CoFe2 (Fmmm), (010) surface, 7.9 Å thick
functional: GGA-PBEsol
average DOS within approximately ±0.2 eV of the Fermi level: 0.938 states/eV per atom
electron spin polarization in an energy window around E_F: -51.14 %
maximum site-projected spin moment: 2.683 μ_B

Mg3Zn5Te8 (Cm)
functional: PET-MAD-S 1.6 (machine-learned potential)
bulk elastic modulus: 42 GPa

MgCaO4 (P21/c)
functional: r²SCAN
harmonic mean of the directional hole effective masses: 2.024 m_e

Sn4Cu (Ccce), (110) surface, 11.1 Å thick
functional: WC
work function: 4.1 eV

Ti2ZrHfN4 (Pmmm)
functional: GGA-PBEsol
lattice parameter a: 3.106 Å
lattice parameter b: 4.383 Å
cell length c: 6.216 Å

Al2CS (R3m), (11-20) surface, 6.9 Å film
functional: PW91
E_vac − E_CBM: 3.8 eV

BiMg2Sb3O12 (Cmm2), neutral V_Mg (site 1 of 2), cell size N_atoms = 36
functional: r²SCAN
average outward relaxation of the first-neighbor shell around the defect: 0.054 Å
max. displacement of host atoms: 0.096 Å

Sn2GeSi (P3m1), neutral O interstitial, 32-atom cell, from the pure elements
functional: r²SCAN
formation enthalpy: -2.3 eV